{"formula": "amorphous Rh₂Si (a-Rh₂Si)", "case": "melt-quenched", "xc": "DFT-PBEsol", "remark": "a learned potential made the glass", "minimum Si–Si nearest-neighbour separation [Å]": 2.53, "shortest Si–Rh distance [Å]": 2.23, "minimum Rh–Rh nearest-neighbour separation [Å]": 2.50}
{"formula": "bare NiSi(010), in the setting Pnma, whose b is the shortest axis", "case": "C atom (in C2H5S; bonded to 3 H and C) of reacted EtSH (split into C2H5S (on Si) and H (on Si)), coverage 0.89 per nm²", "xc": "RPBE ΔSCF on r²SCAN+rVV10 geometries", "remark": "not checked against measurements; the thin slab distorts; the surface is metastable, as it has a lower form; other products may be lower", "core-level C 1s binding-energy shift (relative to C bonded to 3 H and C in gaseous EtSH, after adding the adsorbate-free surface's work function) [eV]": -1.13}
{"formula": "bare (110)-oriented molybdenum surface", "case": "surface Mo atom (bonded to 10 Mo, and to 2 Cl of the adsorbate; 0.1 Å above the adsorbate-free surface's top heavy atom) beside reacted InCl3 (split into In (on Mo) and 3 × Cl (on Mo)), coverage 0.89 per nm²", "xc": "r²SCAN ΔSCF on r²SCAN+rVV10 geometries", "remark": "its lab check passed, but had no case like this; other products may be lower", "Mo 3d5/2 BE (vs. EF, one-point calibration to experiment) [eV]": 227.83, "Mo 3d5/2 CLS relative to the substrate component [eV]": -0.06, "initial-state contribution to the substrate-referenced molybdenum 3d5/2 binding-energy shift [eV]": 0.15, "final-state contribution to the Mo 3d5/2 core-level shift relative to the substrate peak [eV]": -0.21}
{"formula": "BH₂OC(CH₃)(CHC(CH₃)(O))* on Rh(211)", "xc": "r²SCAN+rVV10//rev-vdW-DF2", "remark": "the same calculation in rev-vdW-DF2 missed its lab check; some starts fell apart, so it may be short-lived; the slab's lower magnetic state isn't used", "surface binding energy of the adsorbate, Eb (negative if bound) [eV]": -3.22, "formation energy with BH₃(g), H₂O(g), CH₄(g) and H₂(g) as reference species [eV]": 1.04}
{"formula": "2H-WS2 (P63/mmc) with Ta on 3.12% of the W sites (5.7×10²⁰ cm⁻³)", "case": "bulk layered crystal, periodic array of neutral dopants, at the undoped r2SCAN+rVV10 lattice, no spin-orbit coupling", "xc": "HSE06 on r²SCAN+rVV10 geometries", "remark": "not checked against measurements", "EV − EF [eV]": 0.358, "Fermi level position below the conduction band minimum [eV]": 1.845}
{"formula": "a-InGaZnO (In:Ga:Zn = 10:1:1)", "case": "In atom (with a share of the trapped electrons; neighbours O at 2.07, 2.17 and 2.32 Å; nearest metal Zn at 2.65 Å; 2.45 Å from the defect) at interstitial H (charge -1; as a hydroxyl; nearest metals In at 2.4 Å, In at 2.5 Å, In at 2.6 Å, In at 2.9 Å and In at 3.1 Å)", "xc": "HSE06 ΔSCF on r²SCAN geometries", "remark": "not checked against measurements; a learned potential made the glass; it may ionize in a larger cell; metals trap two of the electrons, and in HSE06 such forms are almost never as stable as charge +1; without the cell's charged background, about 0.2 eV higher per unit of positive charge", "In 3d chemical shift in binding energy, referenced to the average of all In sites in the defect-free film [eV]": -0.58}
{"formula": "zinc blende Ge₀.₅Si₀.₅", "case": "substitutional Hf on the Si site (Hf_Si), ordered model, neutral", "xc": "r²SCAN + T-matrix and Boltzmann transport", "remark": "this method missed its lab check; rough, as it's largely extrapolated to long waves; the real, disordered material conducts heat much less well", "lattice part of the thermal conductivity at room temperature with 1 × 10²¹ defects per cm³ [W/(m K)]": 10.3}
{"formula": "Pca2_1 ZrO₂ (101) slab in vacuum (4 cation layers)", "case": "polar axis c, with 3 H2O taken up on each face and 1 × (H⁺ taken off on the positive face and H⁺ added on the negative face) per 37 Å² cell", "xc": "r²SCAN+rVV10", "remark": "not checked against measurements", "(d_1,2 − d_bulk)/d_bulk for cation planes numbered from the +P face [%]": -10.3, "(d_2,3 − d_bulk)/d_bulk for cation planes numbered from the +P face [%]": 5.4, "(d_3,4 − d_bulk)/d_bulk for cation planes numbered from the +P face [%]": -3.9}